DFT results

Calculations on Hf2SnSiO8 (space group I-4m2, #119) with SevenNet-l3i5 (machine-learned potential) yield an arithmetic mean of the Voigt and Reuss shear moduli of 67.75 GPa, a Young's modulus E in the Hill approximation of 182.2 GPa, an elastic constant C11 of 330.8 GPa, an elastic constant C12 of 89.48 GPa, an elastic constant C13 of 130.2 GPa and an elastic constant C33 of 421.7 GPa.
With GGA-PBEsol, we obtain for cubic BaTiO3 (space group Pm-3m) an arithmetic mean of the Voigt and Reuss shear moduli of 116.9 GPa, a Young's modulus E in the Hill approximation of 288.4 GPa, an elastic constant C11 of 319.3 GPa, an elastic constant C12 of 110.4 GPa and an elastic constant C44 of 126.1 GPa. In experiments on it, the Young's modulus is 120 GPa (cubic, ceramic, above Tc), the C11 is 214 GPa (cubic), the C12 is 140 GPa (cubic) and the C44 is 108 GPa (cubic, single crystal, paraelectric phase). In experiments on BaTiO3 (tetragonal, P4mm), the shear modulus is 67 GPa (polycrystal, 293 K).
With PW91, we obtain for ScInN2 (space group P4/mmm, #123) an arithmetic mean of the Voigt and Reuss shear moduli of 112.2 GPa, a Young's modulus E in the Hill approximation of 278.4 GPa, an elastic constant C11 of 357.9 GPa, an elastic constant C12 of 68.04 GPa and an elastic constant C13 of 121.5 GPa.
Calculations on C5Ge3Si2 (space group Cm, #8) with GFN1-xTB (tight binding) yield an arithmetic mean of the Voigt and Reuss shear moduli of 111.3 GPa and a Young's modulus E in the Hill approximation of 274.4 GPa.
With SevenNet-0 (machine-learned potential), we obtain for PdNi7 (space group Pmmm, #47) an arithmetic mean of the Voigt and Reuss shear moduli of 69.45 GPa and a Young's modulus E in the Hill approximation of 188.3 GPa.
With PET-OMat-S (machine-learned potential), we obtain for InB4P5 (space group Cm) an arithmetic mean of the Voigt and Reuss shear moduli of 95.07 GPa, a Young's modulus E in the Hill approximation of 226.9 GPa, a ν (Hill average) of 0.194, a Vickers hardness predicted by an empirical model of 14.36 GPa, a longitudinal wave velocity of the polycrystalline aggregate of 8.176 km/s and a transverse wave speed cT in a polycrystalline solid of 5.040 km/s.
Calculations on Fe2CoPd (space group P4/mmm, #123) with EAM (force field) yield an arithmetic mean of the Voigt and Reuss shear moduli of 49.86 GPa, a Young's modulus E in the Hill approximation of 135.3 GPa, an elastic constant C11 of 186.3 GPa, an elastic constant C12 of 142.6 GPa, an elastic constant C13 of 142.1 GPa and an elastic constant C33 of 190.5 GPa.
With GFN1-xTB (tight binding), we obtain for Al4SbAs3 (space group P-43m, #215) an arithmetic mean of the Voigt and Reuss shear moduli of 13.57 GPa, a Young's modulus E in the Hill approximation of 38.17 GPa, an elastic constant C11 of 88.59 GPa, an elastic constant C12 of 57.76 GPa and an elastic constant C44 of 12.46 GPa.
With MACE-MPA-0 (machine-learned potential), we obtain for Ba2PbSnO6 (space group Fm-3m, #225) an arithmetic mean of the Voigt and Reuss shear moduli of 67.35 GPa, a Young's modulus E in the Hill approximation of 170.2 GPa, an elastic constant C11 of 224.8 GPa, an elastic constant C12 of 67.62 GPa, an elastic constant C44 of 60.76 GPa and a ν (Hill average) of 0.264.
With MACE-MPA-0 (machine-learned potential), we obtain for TaNbMn2Ru4 (space group R-3m, #166) an arithmetic mean of the Voigt and Reuss shear moduli of 108.7 GPa, a Young's modulus E in the Hill approximation of 282.9 GPa, an elastic constant C11 of 389.0 GPa, an elastic constant C12 of 166.5 GPa, an elastic constant C13 of 157.9 GPa and an elastic constant C33 of 401.8 GPa.
With PET-MAD-S 1.6 (machine-learned potential), we obtain for Zn4Sb2S (space group P4/mmm) an arithmetic mean of the Voigt and Reuss shear moduli of 24.49 GPa, a Young's modulus E in the Hill approximation of 64.83 GPa, an elastic constant C11 of 107.8 GPa, an elastic constant C12 of 34.95 GPa, an elastic constant C13 of 34.52 GPa and an elastic constant C33 of 129.0 GPa.
With MACE-MPA-0 (machine-learned potential), we obtain for EuPtAlGa2 (space group Imm2, #44) an arithmetic mean of the Voigt and Reuss shear moduli of 31.74 GPa and a Young's modulus E in the Hill approximation of 82.42 GPa.
Calculations on Sc2O2Se (space group I4/mmm) with SevenNet-0 (machine-learned potential) yield an arithmetic mean of the Voigt and Reuss shear moduli of 20.89 GPa, a Young's modulus E in the Hill approximation of 58.32 GPa, an elastic constant C11 of 193.7 GPa, an elastic constant C12 of 61.42 GPa, an elastic constant C13 of 43.65 GPa and an elastic constant C33 of 163.0 GPa.
Calculations on PtSe (space group P42/mmc, #131) with r²SCAN yield an arithmetic mean of the Voigt and Reuss shear moduli of 25.24 GPa, a Young's modulus E in the Hill approximation of 70.70 GPa, an elastic constant C11 of 172.2 GPa, an elastic constant C12 of 48.56 GPa and an elastic constant C13 of 106.6 GPa.
Calculations on diamond-cubic Ge with rev-vdW-DF2 yield an arithmetic mean of the Voigt and Reuss shear moduli of 40.80 GPa, a Young's modulus E in the Hill approximation of 99.78 GPa, an elastic constant C11 of 100.9 GPa, an elastic constant C12 of 39.60 GPa, an elastic constant C44 of 49.40 GPa and a ν (Hill average) of 0.223. When it is measured, the shear modulus is 54.6 GPa, the Young's modulus is 131.6 GPa (isotropic aggregate from single-crystal elastic constants), the C11 is 128.53 GPa (single crystal, 293 K, high purity), the C12 is 48.26 GPa (diamond, single crystal, 298 K), the C44 is 66.66 GPa (single crystal, 298 K) and the Poisson's ratio is 0.27 (298 K).
Calculations on Ga5Sb4Bi (space group I-4m2, #119) with PET-OMAD-S (machine-learned potential) yield an arithmetic mean of the Voigt and Reuss shear moduli of 23.85 GPa, a Young's modulus E in the Hill approximation of 61.08 GPa, an elastic constant C11 of 82.83 GPa, an elastic constant C12 of 20.24 GPa, an elastic constant C13 of 36.06 GPa and an elastic constant C33 of 67.51 GPa.